{"formula": "O₄₀Ru₁₂Sr₇", "sg": "C2/m", "xc": "HSE06", "calculated band gap [eV]": 1.71}
{"formula": "NbCoNi14Cu14H16", "sg": "P4", "xc": "HSE06", "calculated band gap [eV]": 0.00}
{"formula": "AgAl₅S₈", "sg": "F4̄3m", "xc": "HSE06", "calculated band gap [eV]": 2.41}
{"formula": "MnV2F12", "sg": "R-3", "xc": "r²SCAN+U+rVV10", "calculated band gap [eV]": 0.99}
{"formula": "Ge₂O₆Ti", "sg": "P4₂/mnm", "xc": "DD-r²SCANH with spin-orbit coupling", "calculated band gap [eV]": 3.89}
{"formula": "GeHf₂InTe₂", "sg": "P6₃/mmc", "xc": "r²SCAN", "calculated band gap [eV]": 0.00}
{"formula": "RbNbSe2", "sg": "Pnma", "xc": "DD-r²SCANH with spin-orbit coupling", "calculated band gap [eV]": 0.94}
{"formula": "Al₅La₅NO₂₃Sc₄SiY", "sg": "P1", "xc": "HSE06", "calculated band gap [eV]": 4.05}
{"formula": "pyrochlore O₇Pb₂Ta₂", "sg": "Fd3̄m", "xc": "HSE06", "calculated band gap [eV]": 2.56}
{"formula": "Pt₂TiZn", "sg": "I4/mmm", "xc": "r²SCAN", "calculated band gap [eV]": 0.00}
{"formula": "Pb₂Ru₂Zr₃", "sg": "I4/mmm", "xc": "PBEsol", "calculated band gap [eV]": 0.00}
{"formula": "CuBe2AlSe4", "sg": "I-4", "xc": "HSE06", "calculated band gap [eV]": 3.02}
{"formula": "As₄Mg₁₁Se₅", "sg": "R3̄m", "xc": "r²SCAN", "calculated band gap [eV]": 1.58}
{"formula": "C₃Si", "sg": "I4̄2d", "xc": "HSE06", "calculated band gap [eV]": 2.33}
{"formula": "Ba₂LaO₆Sb", "sg": "C2/m", "xc": "r²SCAN", "calculated band gap [eV]": 4.79}
{"formula": "As₆KTe₂Th₃Y₄", "sg": "P2/m", "xc": "r²SCAN", "calculated band gap [eV]": 0.00}
{"formula": "Mn₃O₁₈Te₃Y₂", "sg": "R32", "xc": "HSE06", "calculated band gap [eV]": 4.09}
{"formula": "CaF₈Li₂Zr", "sg": "I4̄", "xc": "HSE06", "calculated band gap [eV]": 8.61}
{"formula": "Ga3Ti8N6", "sg": "P-6m2", "xc": "r²SCAN", "calculated band gap [eV]": 0.00}
{"formula": "GaNZr₂", "sg": "P6₃/mmc", "xc": "HSE06", "calculated band gap [eV]": 0.00}
{"formula": "GeLi₂Se₂Sr₃", "sg": "P3̄m1", "xc": "HSE06", "calculated band gap [eV]": 0.09}
{"formula": "AgCl₃Cs₂", "sg": "Pnma", "xc": "HSE06", "calculated band gap [eV]": 4.56}
{"formula": "Ge₂₄KMoSn₆Te₃₂", "sg": "R3m", "xc": "HSE06", "calculated band gap [eV]": 0.34}
{"formula": "CuSSb", "sg": "Pnma", "xc": "r²SCAN", "calculated band gap [eV]": 0.00}
{"formula": "Ac4TeS5", "sg": "Cc", "xc": "HSE06", "calculated band gap [eV]": 2.88}
{"formula": "orthorhombic CaO₃Zr", "xc": "HSE06", "calculated band gap [eV]": 5.64}
{"formula": "FeHO₆Si₂", "sg": "P1̄", "xc": "r²SCAN+U+rVV10", "calculated band gap [eV]": 2.56}
{"formula": "CuNZr₂", "sg": "P6₃/mmc", "xc": "HSE06", "calculated band gap [eV]": 0.00}
{"formula": "IO₆PbY", "sg": "P3̄1c", "xc": "HSE06", "calculated band gap [eV]": 3.25}
{"formula": "Na2SO4", "sg": "P6222", "xc": "HSE06", "calculated band gap [eV]": 6.43}
{"formula": "ZnSn2O5", "sg": "Cmcm", "xc": "HSE06", "calculated band gap [eV]": 2.81}
{"formula": "Cu₂Hf₃Ir₃Sb₃Sc₂Sn₂", "sg": "R3m", "xc": "DD-r²SCANH with spin-orbit coupling", "calculated band gap [eV]": 0.87}